Simulation summary

CuCl(110), ligand transfer Cl* + Al(CH3)3 → CH3* + AlCl(CH3)2, which hands CH3 to a top Cu atom (originally bonded to 3 Cl), 1.60 nm² cell
functional: r2SCAN+rVV10
remark: not checked against measurements; the product has a lower form; the whole slab distorted, so it may not be the real surface
reaction energy from the most stable bound state found to the separated products: 1.60 eV